DFT results

| Formula | Space group | Method | Cell parameter a [Å] | Cell length b [Å] | c-axis length [Å] | Theoretical density [g/cm^3] | Mean nearest-neighbour distance [Å] | Minimum distance from S to its nearest neighbors [Å] |
|---|---|---|---|---|---|---|---|---|
| Mo3ReS8 (molybdenum rhenium sulfide) | Pmm2, No. 25 | PBE+D3(BJ) | 3.134 | 12.06 | 5.452 | 5.886 | 2.392 | 2.369 |